{"formula": "Sc4AgAl3(112) surface", "sg": "#47", "xc": "r2SCAN", "surface formation energy [J/m^2]": 1.32}
{"formula": "Y4RuGa12(211) surface", "sg": "#229", "xc": "r2SCAN", "surface formation energy [J/m^2]": 1.27}
{"formula": "Zn3MnS4(102) surface", "sg": "#121", "xc": "r2SCAN", "surface formation energy [J/m^2]": 0.56}
{"formula": "La2RhGe3(11-21) surface", "sg": "#191", "xc": "r2SCAN", "surface formation energy [J/m^2]": 1.11}
{"formula": "C4N4S3(111) surface", "sg": "#60", "xc": "r2SCAN+rVV10", "surface formation energy [J/m^2]": 0.17}
{"formula": "LiAg2F4", "sg": "Fddd", "case": "(111) surface", "xc": "r2SCAN", "surface formation energy [J/m^2]": 0.30}
{"formula": "tetragonal Mn2RhSn(013) surface", "sg": "#119", "xc": "r2SCAN", "surface formation energy [J/m^2]": 1.40}
{"formula": "half-Heusler TiPtSn(100) surface", "xc": "r2SCAN", "surface formation energy [J/m^2]": 1.95}
{"formula": "Co4Ga3Ge(21-31) surface", "sg": "#146", "xc": "r2SCAN", "surface formation energy [J/m^2]": 1.55}
{"formula": "PdAu(10-11) surface", "sg": "#166", "xc": "r2SCAN", "surface formation energy [J/m^2]": 1.50}
{"formula": "Pd4TlAs3(100) surface", "sg": "#44", "xc": "r2SCAN", "surface formation energy [J/m^2]": 0.73}
{"formula": "MgBeSi2As4(100) surface", "sg": "#82", "xc": "r2SCAN", "surface formation energy [J/m^2]": 0.78}
{"formula": "Li2CdGeS4(110) surface", "sg": "#82", "xc": "r2SCAN", "surface formation energy [J/m^2]": 0.64}
{"formula": "Fe3Zn5(111) surface", "sg": "#65", "xc": "r2SCAN", "surface formation energy [J/m^2]": 1.63}
{"formula": "CaBO2(OH)", "sg": "P21/c", "case": "(11-2) surface", "xc": "r2SCAN", "surface formation energy [J/m^2]": 0.63}
{"formula": "La2CuAu2(001) surface", "sg": "#12", "xc": "r2SCAN", "surface formation energy [J/m^2]": 0.86}